4H-SiC [P63mc], started as P63mc; PW91; total energy with respect to the R3m structure: 0.35 meV atom⁻¹